Simulation summary

HSE gives the carbon-tellurium pair (C_As–Te_As) in zinc-blende gallium(III) arsenide a binding energy (positive if they attract) (Fermi level at the valence band's top) of 0.35 eV, a binding energy (positive if they attract) (Fermi level at mid-gap) of 0.35 eV, a binding energy (positive if they attract) (Fermi level at the conduction band's bottom) of 0.35 eV and a binding energy (positive if they attract) (between neutral defects) of 1.69 eV. PBE0 gives the boron-boron pair (B_Mg–B_Mg) in magnesia in Fm-3m a binding energy (positive if they attract) (B_Mg(+1) + B_Mg(+1) → B_Mg–B_Mg(+2)) of 0.73 eV, a binding energy (positive if they attract) (B_Mg(0) + B_Mg(0) → B_Mg–B_Mg(0)) of 4.66 eV and a binding energy (positive if they attract) (B_Mg(-1) + B_Mg(0) → B_Mg–B_Mg(-1)) of 4.58 eV. HSE gives a hafnium–oxygen divacancy (V_Hf–V_O) in hafnia in Pca2_1 (remark: v_Hf(-4) may not be converged; v_Hf can rearrange into a lower defect) a binding energy (positive if they attract) (v_Hf(-4) + v_O(+2) → v_Hf–v_O(-2)) of 3.22 eV and a binding energy (positive if they attract) (v_Hf(-4) + v_O(+1) → v_Hf–v_O(-3)) of 1.82 eV. HSE gives the arsenic-hafnium pair (As_Si–Hf_Si) in α-quartz silicon dioxide a binding energy (positive if they attract) (As_Si(+1) + Hf_Si(0) → As_Si–Hf_Si(+1)) of 0.21 eV. PBE0 predicts that the carbon-iron pair (C_O–Fe_Ga) in β-gallium(III) oxide in C2/m has a binding energy (positive if they attract) (C_O(+3) + Fe_Ga(0) → C_O–Fe_Ga(+3)) of 0.63 eV, a binding energy (positive if they attract) (C_O(+1) + Fe_Ga(0) → C_O–Fe_Ga(+1)) of 0.62 eV, a binding energy (positive if they attract) (C_O(0) + Fe_Ga(0) → C_O–Fe_Ga(0)) of -0.17 eV, a binding energy (positive if they attract) (C_O(-1) + Fe_Ga(0) → C_O–Fe_Ga(-1)) of 0.10 eV and a binding energy (positive if they attract) (C_O(-1) + Fe_Ga(-1) → C_O–Fe_Ga(-2)) of -0.27 eV. PBE0 predicts that the silicon-hydrogen pair (Si_Hf–H_i) in HZO in Pc (ordered alloy structure) has a binding energy (positive if they attract) (Si_Hf(0) + H_i(+1) → Si_Hf–H_i(+1)) of 0.75 eV and a binding energy (positive if they attract) (Si_Hf(0) + H_i(-1) → Si_Hf–H_i(-1)) of 1.56 eV. HSE predicts that the molybdenum-hydrogen pair (Mo_In–H_i) in bixbyite indium(III) oxide in Ia-3 has a binding energy (positive if they attract) (Fermi level at the host's own trapped hole's level) of -0.84 eV, a binding energy (positive if they attract) (Fermi level at mid-gap) of -0.84 eV, a binding energy (positive if they attract) (Fermi level at the conduction band's bottom) of -0.26 eV and a binding energy (positive if they attract) (between neutral defects) of -0.26 eV. r²SCAN predicts that the vacancy-hydrogen pair (V_O–H_i) in rutile stannic oxide in P4_2/mnm (remark: the atom fills the vacancy) has a binding energy (positive if they attract) (v_O(0) + H_i(+1) → v_O–H_i(+1)) of 0.61 eV.